Computed values

Calculations on neutral F in an interstitial position in Mg$_3$Zn$_5$S$_5$Se$_3$ (#156) (supercell size: 48 atoms) with r2SCAN+D3(BJ) (remark: doubtful: the moment doesn't fit the electron count, so bands are partly filled on this k-mesh) yield a net spin magnetization integrated over the cell of 0.676 Bohr magnetons and a maximum site-projected spin moment of 0.140 Bohr magnetons. Calculations on an As atom occupying a Se lattice site (next to 4 Cd) in Cd$_3$Zn$_2$Se$_3$Te$_2$ (#1) (1 out of 9) with DFT (LDA) yield a calculated maximum gap around the Fermi energy of 0.280 eV and a calculated HOMO-LUMO gap of 0.000 eV. With r2SCAN+D3(BJ), we obtain for KInAs (#2) a cell volume per atom of 30.4 A^3/atom. With MS2, we obtain for ZrTi$_2$Fe$_2$Cu (#107) a calculated band gap E$_g$ of 0.00 eV.